First-principles data

MgSrSeTe (space group No. 160) by DFT-PBEsol → mean atomic volume 27.6 Å³/atom